Computed values

Formula & Case & Functional & Remark & Relaxation energy (charge +2, from the geometry of charge +1) [eV] & Huang Rhys factor (charge +2, from the geometry of charge +1) & Effective phonon energy (charge +2, along the +2/+1 configuration coordinate) [meV] & Relaxation energy (charge +1, from the geometry of charge +2) [eV] & Huang Rhys factor (charge +1, from the geometry of charge +2) & Effective phonon energy (charge +1, along the +2/+1 configuration coordinate) [meV] \\
\hline
m-HfO$_{2}$ & Si$_{\mathrm{Hf}}$–W$_{\mathrm{Hf}}$ center, net magnetization 0 μB (q = +2), 1 μB (q = +1) & HSE06 & such values missed their lab check & 0.91 & 17 & 47 & 0.93 & 17 & 47 \\